{"formula": "SnGeS2TeSe", "case": "sheet", "xc": "rev-vdW-DF2", "remark": "doubtful: it includes the strain energy of another functional's geometry", "mixing energy relative to isostructural SnGeS2Se2 and SnGeS2Te2 sheets [meV atom⁻¹]": 19.34}